First-principles data

Ca2V2Ni11Pd (I4/mmm) by SevenNet-0 (machine-learned potential) => Voigt–Reuss–Hill shear modulus 36.06 GPa, Hill-averaged Young's modulus 99.15 GPa, C11 181.0 GPa, C12 76.84 GPa, C13 126.3 GPa, C33 192.4 GPa
Cs2Pb2AsP (R3m) by r2SCAN+rVV10 => hole conductivity effective mass (directional harmonic mean) 0.451 m0
Mg3BN3 (P63/mmc) by WC (remark: doubtful: it includes the strain energy of another functional's geometry) => formation energy per atom -0.91 eV/atom
V7Ge (I4/mmm) by LDA => DOS within ~0.2 eV of EF 1.396 states/eV per atom
Ge3Cl2Br4 (P-3m1), +1.2% biaxial strain in the (0001) plane by GLLB-SC (remark: doubtful) => hole conductivity effective mass (directional harmonic mean) 1.305 m0
Sr2BiSbO6 (R-3), at 12 GPa by N12-SX => theoretical bandgap 3.68 eV
FeTeCl7 (P1) by vdW-DF2 => magnetic moment per atom 0.56 μB/atom
Si2SO3 (P1), P1 order with 42% unlike pairs by PBEsol => formation energy per atom -2.26 eV/atom